When Ni₃Sn₂Sb₂(010) surface (space group Cm) (thickness t = 6.0 Å) is calculated with DFT (PBEsol), the E_vac − E_F is 4.5 eV.